## Zn2Sn2GeO8 [C2/m]
GGA-PBEsol results
minimum interatomic distance: 1.883 angstrom

## LaZrSi [P4/nmm], (100) facet, 4.3 Å thick
AM05 results
remark: doubtful: it includes the strain energy of another functional's geometry
γ_surf: 1.35 J/m2

## GaSiO3 [P-31m]
MACE-MPA-0 (machine-learned potential) results
volume per atom: 11.8 Å3/atom

## Mg2MnRh3 [P4/mmm], Zn_{Mg} center, 1 in every 8 substituted
N12 results
mean density of states in a window of roughly ±0.4 eV centred on E_F: 0.796 states/eV per atom
total spin moment m_s of the cell: 0.062 μB
largest single-site spin moment (m_max): 3.249 μB

## Cs2I3BrF2 [I4mm]
LDA results
ΔH_f: -1.70 eV/atom

## Sr4CaZn [P4/mmm]
MS-B86bl results
computed bandgap energy: 0.00 eV

## BaNiO3 [P63mc]
HSE12 results
computed minimum direct energy gap: 3.606 eV

## BaMgPt2In [I-4m2]
r2SCAN+SOC results
mean density of states in a window of roughly ±0.4 eV centred on E_F: 0.459 states/eV per atom

## Cs2AgCuO4 [Amm2], (010) facet, 10.4 Å thick
HSE results
electron affinity χ: 1.97 eV

## CaMnF6 [R-3], Cu_{Ca} center, 1 in every 4 substituted
HSE results
remark: doubtful: it includes the strain energy of another functional's geometry
energy of substitution: 7.70 eV

## Ti6AuAs2 [P-62m]
PET-MAD-S 1.6 (machine-learned potential) results
bulk modulus B_0: 142 GPa

## YSc3Al4N8 [Cm], V_{N}^{0} center (site 6 of 8), supercell of 48 atoms
GGA-PBEsol results
computed energy gap between occupied and unoccupied states: 0.000 eV